low quartz (SiO2), S_O–Cu_i complex by HSE06 => total magnetisation (charge state +1) 0 μB
β-Ga2O3, N_O–S_O complex by HSE06 => total magnetisation (charge state +3) 0 μB, total magnetisation (charge state +1) 0 μB, total magnetisation (charge state -1) 0 μB
monoclinic HfO2 [P21/c, monoclinic], N_O–Si_Hf complex by HSE06 (remark: some electrons of N_O–Si_Hf(-2) may be the host's own) => total magnetisation (charge state -2) 1 μB
zinc-blende GaAs [F-43m, cubic], S_As–Zn_Ga complex by HSE06 => total magnetisation (charge state 0) 0 μB
4H-SiC [P63mc, hexagonal], Si_C–C_i complex by HSE06 (remark: Si_C–C_i(+4) has rearranged away from the named sites; Si_C–C_i(+4) may not be converged) => total magnetisation (charge state +4) 0 μB
α-Al2O3 [R-3c], Ge on Al's site next to Mg on Al's site by HSE06 (remark: some electrons of Ge_Al–Mg_Al(-3) may be the host's own) => total magnetisation (charge state -3) 1 μB
diamond-cubic Ge [Fd-3m, cubic], Ga_Ge–N_Ge complex by HSE06 => total magnetisation (charge state 0) 0 μB, total magnetisation (charge state -1) 1 μB, total magnetisation (charge state -2) 0 μB
diamond cubic Si [Fd-3m], vacancy of Si next to interstitial F by HSE06 => total magnetisation (charge state +1) 0 μB, total magnetisation (charge state 0) 1 μB
monoclinic ZrO2, Sc_Zr–Y_Zr complex by HSE06 (remark: the host may rearrange around Sc_Zr–Y_Zr(0)) => total magnetisation (charge state 0) 0 μB
ordered Hf0.5Zr0.5O2 [Pc, monoclinic], Sr_Hf–V_O complex, an ordered alloy by HSE06 (remark: the host may rearrange around Sr_Hf–v_O(+2)) => total magnetisation (charge state +2) 0 μB
rutile SnO2 [P42/mnm, tetragonal], N_O–Ta_Sn complex by HSE06 => total magnetisation (charge state +1) 1 μB, total magnetisation (charge state 0) 0 μB